crystal & space group & system & theory & lowest zone-centre optic mode frequency (negative when imaginary) [cm^-1] \\
\hline
In4AlSb4As & Imm2 & - & PBEsol & 33.10 \\
RuRhCdSn & F-43m & lattice fixed to that of RuRhZnSn & PBEsol & 196.5 \\
Cu2ZnSnS4 & P-42m & -3.6% biaxial strain in the (001) plane & PET-OMAD-S (machine-learned potential) & 65.64 \\
chalcopyrite copper gallium telluride & - & ε = +3% along [100], all other strain components zero & HSE06 & 58.84 \\
Ta2WMo & Fm-3m & - & PBEsol & 170.4 \\
hexagonal tantalum diboride & - & - & r2SCAN & 404.5 \\
Fe7Mn & Im-3m & - & r2SCAN & 114.3 \\
In5As4Sb & R3m & - & PET-OMAD-S (machine-learned potential) & 27.47 \\
Y2Co2In & Immm & on the lattice of Y2Ir2In & PET-OMat-S (machine-learned potential) & 99.33 \\
Y2CoRu3P4 & C222 & biaxially strained by +2% in the (001) plane & PET-OMat-S (machine-learned potential) & 86.77 \\
Ba2HfZrO6 & Fm-3m & - & BEEF-vdW & 44.45 \\
Ba2AuP & R-3m & - & HSE06 & 46.57 \\